Formula  Space group  Case  Functional  Remark  Result  measured
Tc3Sb3As4  Im-3m  -  r2SCAN+rVV10  -  density 8.58 g/cm³; energy above competing phases 78 meV/atom; cohesive energy 4.21 eV/atom; states at Fermi level 0.33 per eV per atom  -
MgCu2-type Zn$_{2}$Zr(1 0 0) surface  -  -  r²SCAN  -  work function 3.64 eV  -
CdAu$_{2}$Pt$_{2}$  R-3m, #166  -  r²SCAN  -  density 17.71 g/cm³; energy above competing phases 92 meV/atom; cohesive energy 3.95 eV/atom; states at Fermi level 0.43 per eV per atom  -
Zr$_{2}$KSe$_{3}$S  Cmcm, #63  -  r2SCAN+rVV10  -  volume 29.1 Å³ per atom  -
RhLa  Cmcm, #63  -  r²SCAN  -  volume 23.6 Å³ per atom  -
AlSrLiN$_{2}$  P2$_{1}$/c, #14  -  an estimate of Ce³⁺'s light (r2SCAN+U ΔSCF and a learned potential's force constants)  -  estimated Stokes shift of Ce³⁺ 0.30 eV; estimated width of each of Ce³⁺'s two emission bands at 300 K 228 meV  -
HfGe$_{2}$MoTe$_{3}$O$_{2}$F$_{16}$  P1, #1  -  r2SCAN+rVV10  -  shear modulus 10 GPa; Young's modulus 26 GPa  -
CrVO4-type indium orthophosphate  Cmcm, #63  -  HSE06  -  computed least direct gap 4.75 eV; computed band gap with spin-orbit coupling 4.46 eV  band gap = 4.5 eV (orthorhombic)
Ti4N5  I4/m  slab: large  RPBE  −0.98 eV on another face  adsorption energy of Cl by RPBE -0.64 eV  -
InScAu$_{2}$O$_{4}$  P-3m1, #164  -  HSE06  -  formation energy -1.66 eV per atom  -
Ca$_{3}$(PO$_{4}$)$_{2}$ (tricalcium orthophosphate)  P-1, #2  -  r²SCAN  -  magnetic moment 0.00 μB per atom  -
GaSe$_{2}$  P-1, #2  -  G0W0 with spin-orbit coupling  -  computed band gap 1.82 eV  -